vdW-DF2 predicts that the (001) surface of TiGe (Cmcm) (5.5 Å film) (remark: doubtful: it includes the strain energy of another functional's geometry) has a surface energy of 0.97 J/m2.
MACE-MPA-0+D3(BJ) (machine-learned potential) predicts that Ca7Mg2SN5 (P1) (far pair) (remark: doubtful: the cells may differ in a second way, such as a distortion that only some of them made, so their differences needn't come from the stated change) has an interaction energy of the pair (negative for attraction) of 0.417 eV.
SG4 predicts that Ag2SnSi3As6 (P1) (remark: doubtful: it includes the strain energy of another functional's geometry) has an energy of mixing from AgSn2As3 and AgSi2As3 in the Cc structure of 8.748 meV/atom.
r2SCAN gives a (100) slab of Na2PtS2 (Cmc21) (3.6 Å film) an ionization energy of 4.14 eV.
HSE06 gives a (010) slab of Ga3Al2P2Sb3 (Cm) (6.2 Å film) an electron affinity of 4.65 eV.
SevenNet-l3i5 (machine-learned potential) gives Pt3AuZn4 (P4/mmm) an energy of formation of -0.48 eV/atom.
PBEsol gives the (100) surface of Ta2Mo (C2/m) (12.0 Å film) (remark: doubtful) a density of states within about 0.2 eV of the Fermi level of 1.145 states/eV per atom.
HSE06 predicts that Bi-site Li in Bi2Si3O9 (P63/m) (1 in 4) (remark: doubtful: it includes the strain energy of another functional's geometry) has a substitution energy of 2.72 eV.
PBEsol gives the (110) surface of Mg2PdBi (P4/mmm) (4.6 Å film) a work function of 3.93 eV.
vdW-DF3-opt1 gives a (100) slab of CsCaBr3 (Cmcm) (6.4 Å film) an ionization energy of 5.05 eV.
r2SCAN gives the (100) surface of Ti3Au4Al (I4/mmm) (11.0 Å film) a net moment of 0.32 μB/atom.
r2SCAN+SOC predicts that Mo2C (R-3m) has a volume of 12.4 Å³/atom.
PBEsol predicts that a (110) slab of Ca3Zn2Ga (P4/mmm) (7.6 Å film) (remark: doubtful) has a density of states within about 0.2 eV of the Fermi level of 0.855 states/eV per atom.
PBEsol+D3(BJ) predicts that the (11-20) surface of MgBeSe2 (P3m1) (5.8 Å film) (remark: doubtful: it includes the strain energy of another functional's geometry) has a surface energy of 0.73 J/m2.
LDA predicts that Sc4Co (I4/m) has a bulk modulus of 76 GPa.
r2SCAN predicts that a neutral missing Mn atom in NaMnO4 (P21/c) (24-atom cell, from the pure elements) has a defect formation energy of 6.55 eV.